Computed values

Calculations on CaSn₂Te₃ [P-3m1, No. 164] with DFT (r2SCAN) yield a wavenumber of the lowest-lying optical phonon at the Brillouin zone centre (negative if imaginary) of 34.72 cm⁻¹, an isotropic average of the lattice thermal conductivity tensor at 300 K of 1.014 W/(m·K), a lattice thermal conductivity κ⊥ (normal to c) at 300 K of 1.034 W/(m·K), a κph ∥ c at 300 K of 0.974 W/(m·K) and a κl,avg (300 K, no isotope scattering) of 1.020 W/(m·K).
With hybrid DFT (HSE06), we obtain for Ca3Sc2Os [P4/mmm] a wavenumber of the lowest-lying optical phonon at the Brillouin zone centre (negative if imaginary) of 48.87 cm⁻¹.
Calculations on Cs₅F₄Cl [C2/m, No. 12] with DFT-PBEsol yield a volume per atom of 29.1 Å³/atom.
With DFT (r2SCAN), we obtain for TiNbCoSi2 [I-4m2] (at 7.5 GPa) (remark: without LO-TO splitting) a highest Γ-point phonon frequency of 587 cm⁻¹.